{"compound": "Pb3(PO4)2", "space_group": "C2/m", "measured": "Pb3(PO4)2 (low-temperature monoclinic, C2/c): density 7.43 g/cm³ (single crystal, X-ray density)", "method": "GGA-PBE", "density ρ [g/cm^3]": 6.76, "decomposition energy ΔE_d (compound minus competing phases) [meV per atom]": 28, "cohesive energy [eV per atom]": 5.00}
{"compound": "tetragonal RbNa2Mn3P3", "space_group": "P4/nmm", "method": "r²SCAN", "theoretical E_g [eV]": 0.92}
{"compound": "tetragonal Al2CrSe4", "space_group": "I4/m", "method": "r²SCAN", "remark": "the magnetic order is undecided", "maximum on-site magnetic moment [μ_B]": 3.61, "magnetisation μ_0M [T]": 0.26, "energetic preference for ferromagnetism over the lowest-lying alternative ordering [meV per magnetic atom]": 0.0}
{"compound": "rhombohedral Fe3CrO6", "space_group": "R32", "method": "HSE06", "theoretical smallest direct band-gap energy E_g,dir [eV]": 3.36, "density ρ [g/cm^3]": 5.27, "decomposition energy ΔE_d (compound minus competing phases) [meV per atom]": 12}